According to r²SCAN+rVV10, IrS4 (P21/c) (at 300 K) (remark: metallic, and in good metals electrons carry most of the heat; the lattice part leaves out scattering by electrons, so may be too high) has a lattice thermal conductivity within one 100 nm grain (a) of 3.0 W/(m K), a lattice thermal conductivity within one 100 nm grain (b) of 8.1 W/(m K) and a lattice thermal conductivity within one 100 nm grain (c) of 11 W/(m K).
At the r²SCAN+U level, ScWMoO6 (P-31c) (at 300 K) shows a lattice thermal conductivity within one 100 nm grain (a) of 5.8 W/(m K), a lattice thermal conductivity within one 100 nm grain (b) of 5.8 W/(m K) and a lattice thermal conductivity within one 100 nm grain (c) of 5.5 W/(m K).
According to r2SCAN, Rb2GeSi3O9 (P63/m) (at 600 K) has a lattice thermal conductivity within one 100 nm grain (a) of 1.8 W/(m K), a lattice thermal conductivity within one 100 nm grain (b) of 1.8 W/(m K) and a lattice thermal conductivity within one 100 nm grain (c) of 2.9 W/(m K).
According to r2SCAN, Sr2CaIrO6 (P21/c) (at 300 K) has a lattice thermal conductivity within one 100 nm grain (a) of 2.2 W/(m K), a lattice thermal conductivity within one 100 nm grain (b) of 2.0 W/(m K) and a lattice thermal conductivity within one 100 nm grain (c) of 2.3 W/(m K).
According to r2SCAN, LiLuW2O8 (P2/c) (at 300 K) has a lattice thermal conductivity within one 100 nm grain (a) of 2.8 W/(m K), a lattice thermal conductivity within one 100 nm grain (b) of 1.4 W/(m K) and a lattice thermal conductivity within one 100 nm grain (c) of 2.0 W/(m K).
At the r2SCAN level, erbium selenite (P-1) (at 300 K) shows a lattice thermal conductivity within one 100 nm grain (a) of 1.9 W/(m K), a lattice thermal conductivity within one 100 nm grain (b) of 1.4 W/(m K) and a lattice thermal conductivity within one 100 nm grain (c) of 1.4 W/(m K).
At the r²SCAN+rVV10 level, BiMnSe3 (P21/m) (at 300 K) (remark: metallic, and in good metals electrons carry most of the heat; the lattice part leaves out scattering by electrons, so may be too high) shows a lattice thermal conductivity within one 100 nm grain (a) of 0.47 W/(m K), a lattice thermal conductivity within one 100 nm grain (b) of 0.89 W/(m K) and a lattice thermal conductivity within one 100 nm grain (c) of 0.52 W/(m K).
According to r²SCAN+U+rVV10, monoclinic chromium(III) chloride (at 600 K) has a lattice thermal conductivity within one 100 nm grain (a) of 4.4 W/(m K), a lattice thermal conductivity within one 100 nm grain (b) of 4.2 W/(m K) and a lattice thermal conductivity within one 100 nm grain (c) of 0.95 W/(m K).
According to r2SCAN, La4VOSe6 (P63mc) (at 600 K) has a lattice thermal conductivity within one 100 nm grain (a) of 0.46 W/(m K), a lattice thermal conductivity within one 100 nm grain (b) of 0.46 W/(m K) and a lattice thermal conductivity within one 100 nm grain (c) of 0.56 W/(m K).
According to r2SCAN, Ba2WO3F4 (Cc) (at 300 K) has a lattice thermal conductivity within one 100 nm grain (a) of 1.1 W/(m K), a lattice thermal conductivity within one 100 nm grain (b) of 0.89 W/(m K) and a lattice thermal conductivity within one 100 nm grain (c) of 1.7 W/(m K).
At the r2SCAN level, BaSrGeO4 (P212121) (at 300 K) shows a lattice thermal conductivity within one 100 nm grain (a) of 1.1 W/(m K), a lattice thermal conductivity within one 100 nm grain (b) of 1.1 W/(m K) and a lattice thermal conductivity within one 100 nm grain (c) of 1.0 W/(m K).
At the r2SCAN level, CdGa4As4Se (R3m) (at 300 K) shows a lattice thermal conductivity within one 100 nm grain (a) of 8.5 W/(m K), a lattice thermal conductivity within one 100 nm grain (b) of 8.5 W/(m K) and a lattice thermal conductivity within one 100 nm grain (c) of 2.2 W/(m K).
At the r²SCAN+rVV10 level, ordered BaSe0.25S0.75 (P2/m) (at 300 K) shows a lattice thermal conductivity within one 100 nm grain (a) of 2.2 W/(m K), a lattice thermal conductivity within one 100 nm grain (b) of 2.5 W/(m K) and a lattice thermal conductivity within one 100 nm grain (c) of 2.7 W/(m K).
At the r2SCAN level, Sr2CaAl2P4 (C2/m) (at 600 K) shows a lattice thermal conductivity within one 100 nm grain (a) of 1.4 W/(m K), a lattice thermal conductivity within one 100 nm grain (b) of 2.5 W/(m K) and a lattice thermal conductivity within one 100 nm grain (c) of 1.0 W/(m K).
At the r²SCAN+rVV10 level, GaSiSe (R-3m) (at 600 K) shows a lattice thermal conductivity within one 100 nm grain (a) of 9.6 W/(m K), a lattice thermal conductivity within one 100 nm grain (b) of 9.6 W/(m K) and a lattice thermal conductivity within one 100 nm grain (c) of 0.57 W/(m K).
At the r²SCAN+rVV10 level, Ba2ZnSbAs (P21/m) (at 300 K) shows a lattice thermal conductivity within one 100 nm grain (a) of 0.55 W/(m K), a lattice thermal conductivity within one 100 nm grain (b) of 1.8 W/(m K) and a lattice thermal conductivity within one 100 nm grain (c) of 0.71 W/(m K).